[LDA] WVS2Se2 (P3m1, No. 156) (remark: doubtful: it includes the strain energy of another functional's geometry): ΔE_f = -0.88 eV/atom
[PBE] Hg2ZnTe3 (Imm2, No. 44), uniaxially strained by +1% along [010]: a-axis length = 4.590 angstrom, length of lattice vector b = 13.90 angstrom, c = 6.465 angstrom, theoretical density = 6.840 g/cc, mean NN distance = 2.752 angstrom, shortest Te nearest-neighbour distance = 2.683 angstrom